DFT results

According to ωB97M-V//r²SCAN+rVV10, the reaction Ni* + 2 F* + Zn(C2H5)2(g) → Ni vacancy + NiF(C2H5)(g) + ZnF(C2H5)(g) at a top Ni atom (originally bonded to 5 F) on NiF2 surface with (110) orientation (1.20 nm² surface cell) (remark: r2SCAN+rVV10 missed its lab check on which materials etch; another spin state is close in energy) has an overall reaction energy per removed atom of 5.85 eV. According to r²SCAN ΔSCF, a Ga atom (neighbours O at 1.81, 1.85, 1.85 and 1.94 Å; nearest metal Ga at 2.83 Å; 2.6 Å from the defect) at interstitial H (charge +1; as a hydroxyl; nearest metals Ga at 2.5 Å, Ga at 2.6 Å, Ga at 3.1 Å, Ga at 3.4 Å and Ga at 3.5 Å) in amorphous oxide of Ga and Zn in the atomic ratio 5:1 (remark: not checked against measurements; a learned potential made the glass; without the cell's charged background, about 0.2 eV higher per unit of positive charge) has an EB(Ga 2p) − ⟨EB(Ga 2p, defect-free film)⟩ of 0.52 eV. At the ωB97M-V//ωB97X-D3(BJ) level, the vapor-phase conversion of Mo(CH2CHCHCH2)2 into MoH(CH2CHCHCH2)2(OH) via H2O oxidative addition (remark: this method missed its lab check on activation energies) shows a 298 K activation enthalpy for the triplet channel measured from the separated-reactant asymptote of 105.5 kJ mol⁻¹. At the PBE0-D3(BJ) on r²SCAN+rVV10 geometries level, the reaction In-O + H2 → In-H + H-O of one molecule with one In-O bond in amorphous InGaZnO4 network (at one typical 2.26 Å bond of the attacked InO6 unit, leaving-group O attached to 2 Zn and 2 In, its other bonds at 90°, 99° and 132° to this one) (remark: a learned potential made the glass) shows a calculated Γ-point band gap of the cell before the molecule is introduced of 3.42 eV and a calculated Γ-point electronic gap of the cell in the initial state (molecule in place, not yet reacted) of 3.50 eV. At the r²SCAN+rVV10 level, O2 on an otherwise clean Au(111) surface (undissociated, 0.86 molecules/nm²) (remark: the real surface's reconstruction is left out) shows a net charge of the adsorbed species by Bader partitioning of -0.03 e, a change in work function on adsorption (ΔΦ) of -0.05 eV and a size of the Hirshfeld-partitioned spin moment on the adsorbed species of 1.96 μ_B. According to RPBE on r²SCAN+rVV10 geometries, a shorted capacitor of polar (Pca21) Hf0.5Zr0.5O2 (001) between W(110) electrodes (8 cation planes thick, ordered alloy, bcc W strained to fit the film, abrupt single-domain model, polarization counted from cubic fluorite, with Mg in place of all the outermost cations and 1 O removed for each outermost cation at its top interface, polarized toward the top interface) (remark: not checked against measurements; the film became distorted at an interface) has an out-of-plane internal field E_int in the film (positive if parallel to the polarization) of 4.5 MV/cm. At the RPBE//r²SCAN+rVV10 level, Cl-covered Ru(10-10) at a coverage of 4.4 Cl atoms/nm², starting from the clean surface (0.92 nm² surface cell) (remark: its electronic state is in doubt; r2SCAN+rVV10 missed its lab check on level shifts; r2SCAN+rVV10's magnetism here may be an artefact) shows a work function of 5.22 eV and a Δφ vs. the unmodified surface of 0.66 eV. According to HSE06 ΔSCF on r²SCAN+rVV10 geometries, a surface Zr atom (bonded to 6 O, and to F of the adsorbate; 1.5 Å below the adsorbate-free surface's top heavy atom; one of 2 alike) beside intact adsorbed WF6 on hydroxylated m-ZrO2(-111) at a bridging OH coverage of 4.5 nm⁻² (at a coverage of 0.75/nm²) (remark: its lab check passed, but had no case like this; a bond of the surface opens; less sure for a transition metal in a compound) has a XPS chemical shift of Zr 3d5/2 from the substrate component of 0.23 eV.